Computed values

formula & system & functional & remark & C_Q(¹⁷O) [MHz] \\
\hline
amorphous oxide of In and Zn in the atomic ratio 1:5 & O atom (bonded to 1 In and 3 Zn; 3.00 Å from the defect) at an O vacancy holding one H (charge -1; as H on metal; the missing O was bonded to 1 In and 3 Zn; nearest metals Zn at 1.9 Å, Zn at 2.0 Å, Zn at 2.1 Å, In at 2.6 Å and Zn at 3.1 Å) & HSE06 on r²SCAN geometries & such values missed their lab check; a learned potential made the glass; metals trap two of the electrons, and in HSE06 such forms are almost never as stable as charge +1 & 2.58 \\